Computed values

Within the RPA on a second structure type (on r2SCAN's orbitals), lithium bromide (LiBr) (#216) (type: rock salt) is found to have a relative energy of the rock-salt form by the RPA of -4 meV per atom.

MgPo (#216) (type: rock salt) was studied in the RPA on a second structure type (on r2SCAN's orbitals), where its relative energy of the rock-salt form by the RPA equals 45 meV per atom and its absolute RPA energy difference from the rock-salt form equals 45 meV per atom.